Computed values

compound & case & method & remark & result \\
\hline
reaction Ru(CH2CHCH2)2(cod)* → Ru(CH2CHCH2)2* + cod* on Ru(0001) precovered with 7.5 O per nm² & 1.59 nm² cell, cod: 1,5-cyclooctadiene & RPBE//rev-vdW-DF2 & - & TS energy vs. gas-phase reactant 2.21 eV \\
elementary step Si$_{2}$H$_{6}$* → SiH$_{3}$SiH$_{2}$* + H* on the Si termination of NbSi$_{2}$(10$\bar{1}$2) at 16.3 nm⁻² F precoverage & lateral cell area: 1.53 nm² & rev-vdW-DF2 & this method missed its lab check on clean surfaces' barriers; the layer has a lower arrangement that the search missed; the surface itself rearranges; the layer rearranges into a higher form than its reference, and a lower one may exist; may include a further rebuilding of the surface & TS energy vs. gas-phase reactant 1.25 eV \\
the reaction SiH3N(CH3)2* → N(CH3)2* + SiH3* on Si-terminated C54-TiSi2(111) precovered with 5.9 I per nm² & 1.36 nm² cell & RPBE//rev-vdW-DF2 & the layer has a lower arrangement that the search missed; the surface itself rearranges; any barrier to entering the layer is left out & TS energy vs. gas-phase reactant 1.94 eV \\
the reaction AlH(CH3)2* → Al(CH3)2* + H* on Al/Ni-terminated NiAl(110) precovered with 22.4 Ni per nm² & 0.94 nm² cell & optB88-vdW//rev-vdW-DF2 & the same calculation in rev-vdW-DF2 missed its lab check on clean surfaces' barriers & TS energy vs. gas-phase reactant -2.57 eV; E$_{TS}$(covered) − E$_{TS}$(clean), both relative to the gas phase -0.92 eV \\
the reaction AlH2(acac)* → AlH2* + acac* on Ir(111) & acac: acetylacetonate & optB88-vdW//rev-vdW-DF2 & the same calculation in rev-vdW-DF2 missed its lab check; the barrier may be far too high, as the path may not begin at the reactant's lowest pose & TS energy vs. gas-phase reactant -1.20 eV \\
the reaction RhCl3* → RhCl2* + Cl* on Al/Rh-terminated RhAl(110) precovered with 11.9 H per nm² & 1.01 nm² cell & RPBE//rev-vdW-DF2 & any barrier to entering the layer is left out & TS energy vs. gas-phase reactant -2.55 eV \\
reaction SiH3N(CH3)2* → N(CH3)2* + SiH3* on Ni-terminated δ-Ni2Si(100) (axes b < a < c) precovered with 2.9 CH2CHCH2 per nm² & lateral cell area: 1.05 nm² & r2SCAN+rVV10//rev-vdW-DF2 & the same calculation in rev-vdW-DF2 missed its lab check on clean surfaces' barriers; the barrier may be too high, as the path starts above the reactants' lowest state; the layer rearranges into a higher form than its reference, and a lower one may exist & TS energy vs. gas-phase reactant -0.67 eV; E$_{TS}$(covered) − E$_{TS}$(clean), both relative to the gas phase 0.95 eV \\
Cl loss from SiH$_{2}$Cl$_{2}$* to give SiH$_{2}$Cl* and Cl* on the Si-terminated (112) facet of tetragonal-phase WSi$_{2}$ already carrying 6.4 Br adatoms per nm² & lateral cell area: 1.24 nm² & rev-vdW-DF2 & this method missed its lab check on clean surfaces' barriers; the layer has a lower arrangement that the search missed; the surface itself rearranges & TS energy vs. gas-phase reactant 1.51 eV; E$_{TS}$(covered) − E$_{TS}$(clean), both relative to the gas phase 1.41 eV \\